orthorhombic Ag8SiS6 was studied in r2SCAN meta-GGA, where its 4d-projected electron count per Ag site in the occupied bands equals 9.8, its normalized first moment of the occupied Ag 4d projected density of states about the VBM equals -3.41 eV, its 3p-projected electron count per Si site in the occupied bands equals 2.2, its 3p-projected electron count per S site in the occupied bands equals 4.9 and its normalized first moment of the occupied S 3p projected density of states about the VBM equals -3.19 eV.
Within r2SCAN meta-GGA, recoil-free γ-ray resonance absorption by tin-119 in Sn2AgLa (Cmcm, No. 63) is found to have an average isomer shift relative to CaSnO3 or SnO2 of 1.98 mm/s.
Sc2CoGaSe (P4/nmm) was studied in r2SCAN meta-GGA, where its d ln M/d ln V equals 3.13 and its bulk modulus equals 87.5 GPa.
Ca3N2 (Ia-3, No. 206) was studied in r2SCAN meta-GGA, where its energy spacing of the two uppermost valence bands equals 0.00 eV.
Ga6Pt7Sc4 (Im-3m, No. 229) was studied in r2SCAN meta-GGA, where its d_NN(Pt–Ga) equals 2.56 Å and its d_NN(Sc–Pt) equals 2.91 Å.
Pd7HfSb2 (I4/mmm, No. 139) was studied in r2SCAN meta-GGA, where its real part of the relative permittivity at 633 nm equals 0.43 and its Im(ε) at 633 nm equals 32.
PuYSrO6 (P-31c, No. 163) was studied in r2SCAN meta-GGA, where its calculated band gap equals 2.09 eV.
La6GeSe5 (C2/m, No. 12) was studied in r2SCAN+rVV10, where its unscreened Drude plasma energy equals 4.23 eV, its energy of the lowest-lying plasmon equals 1.49 eV, its extent of the optically clear region above the plasmon energy equals 0.00 eV, its solar absorptance of an opaque sample equals 56 %, its fraction of daylight transmitted by a 10-nm-thick film equals 60 % and its width of the hyperbolic region equals 0.00 eV.
Within r2SCAN+rVV10, Bi4MnSe7 (C2/m) is found to have a V_zz(Mn) of -4.79 ×10²¹ V/m², a Mn-site field-gradient asymmetry parameter of 0.10, a Mn quadrupolar coupling constant C_Q (absolute value) of 38.2 MHz and a highest Mn NQR frequency of 11.4 MHz.
Hg2TaF6 (Cmmm) was studied in r2SCAN+rVV10, where its spectral reflectance R(λ) at 450 nm equals 36 %, its spectral reflectance R(λ) at 550 nm equals 37 %, its spectral reflectance R(λ) at 633 nm equals 38 % and its spectral reflectance R(λ) at 650 nm equals 38 %.
Sc4AuCBi (Cmcm, No. 63) was studied in r2SCAN meta-GGA, where its real part of the relative permittivity at 633 nm equals 9.4 and its Im(ε) at 633 nm equals 12.
Within r2SCAN meta-GGA, CuRu3Zr4 (Pmmm, No. 47) is found to have a ρλ along the worst axis of 21.1 ×10⁻¹⁶ Ω m².
Within r2SCAN meta-GGA, YZr2 (Cmcm) is found to have a cell volume per atom of 26.2 A^3/atom.
PtRh2Nb (P4/mmm, No. 123) was studied in r2SCAN meta-GGA, where its elastic modulus c11 equals 423 GPa, its elastic modulus c12 equals 201 GPa, its elastic modulus c13 equals 205 GPa, its elastic modulus c33 equals 420 GPa, its elastic modulus c44 equals 172 GPa and its elastic modulus c66 equals 167 GPa.
SnMgCaAs2 (Cmc21, No. 36) was studied in r2SCAN+rVV10, where its pressure coefficient of the band gap dE_g/dP equals 3.1 meV/GPa, its calculated change in band gap per unit volumetric strain equals -0.14 eV, its calculated a_V (lowest direct gap) equals 0.79 eV and its bulk modulus equals 43.8 GPa.
Sn2Ag2La (P4/nmm, No. 129) was studied in r2SCAN meta-GGA, where its cell volume per atom equals 24.6 A^3/atom.